DFT results

HSE06 run on O on N's site with added H near the interface of Si3N4 on the polar faces of GaN, 6.0 Å into the GaN from interface 2, the N face, (000-1), of GaN against Si3N4 (remark: one site in one model; this method missed its lab check) finished: energy of the +2/0 transition level relative to the valence-band edge of GaN = 2.63 eV
HISS run on interstitial H near the pseudomorphic Al0.5Ga0.5N/GaN(0001) interface, 5.1 Å into the GaN from interface 2, the N face, (000-1), of GaN against Al0.5Ga0.5N, bonded to 1 N at charge +1, bonded to 3 Ga at charge -1 (remark: one site in one model; a metastable level in HSE06; the same calculation in HSE06 missed its lab check) finished: energy of the 0/-1 transition level relative to the valence-band edge of GaN = 2.41 eV
TASK run on a Ga vacancy near the interface of Al2O3 on GaN(0001), 3.4 Å into the GaN from interface 1, the Ga face, (0001), of GaN against Al2O3 (remark: one site in one model; the defect moves or rebonds away from this site; includes a wider rearrangement of the stack; the same calculation in HSE06 missed its lab check) finished: energy of the +3/+2 transition level relative to the valence-band edge of GaN = 0.94 eV, energy of the +2/-3 transition level relative to the valence-band edge of GaN = 1.29 eV
HSE06 run on Ga vacancy near the interface between SiO2 and GaN(1-100), 3.4 Å into the GaN from interface 2, at a site bonded to 4 N (remark: one site in one model; this method missed its lab check) finished: energy of the 0/-1 transition level relative to the valence-band edge of GaN = 1.52 eV, thermodynamic transition level (0/-1), energy below the conduction band edge of GaN = 1.69 eV, (0/-1) charge transition level above the a-SiO2 VBM = 2.79 eV, CTL (0/-1) depth below the a-SiO2 CBM = 4.68 eV, energy of the -1/-2 transition level relative to the valence-band edge of GaN = 1.90 eV, thermodynamic transition level (-1/-2), energy below the conduction band edge of GaN = 1.31 eV
HSE06 run on interstitial H atom near the interface of HfO2 with GaN(0001), 4.6 Å into the amorphous HfO2 from interface 2, the N face, (000-1), of GaN against HfO2, bonded to 1 O at charge +1, bonded to 3 Hf at charge -1 (remark: one site in one model; a metastable level; the H stays a proton, with its electrons on the stack's own atoms; this method missed its lab check) finished: energy of the 0/-1 transition level relative to the valence-band edge of GaN = 1.57 eV, thermodynamic transition level (0/-1), energy below the conduction band edge of GaN = 1.64 eV, (0/-1) charge transition level above the a-HfO2 VBM = 2.49 eV, CTL (0/-1) depth below the a-HfO2 CBM = 3.07 eV
TASK run on an N vacancy with added 2 H near the interface of Al2SiO5 on GaN(0001), 1.5 Å into the GaN from interface 1, the Ga face, (0001), of GaN against Al2SiO5 (remark: one site in one model; the defect moves or rebonds away from this site; includes a wider rearrangement of the stack; its depth differs with its charge; the same calculation in HSE06 missed its lab check) finished: energy of the +3/+1 transition level relative to the valence-band edge of GaN = 1.21 eV